TiHf$_{5}$Zr$_{3}$ in P$\bar{6}$2m
functional: BLYP
remark: doubtful: it includes the strain energy of another functional's geometry
energy of mixing from TiZr8 and TiHf8 in the P6/mmm structure: -12.55 meV/atom